Calculated properties

* OH-terminated monoclinic ZrO2(-111) (4.5 bridging OH nm⁻²), band of the symmetric C-H stretch of CH3 bonded to Si (3 modes per cell) at the reacting site after the step O-H* + SiMe3(NMe2) → O-SiMe3* + HNMe2, lateral cell size 1.3 nm²: r2SCAN+rVV10 (remark: the product may have lower forms) mean bond distance of the stretching bonds 1.095 angstrom, Cartesian interatomic force constant along the bond 29.8 eV/Å²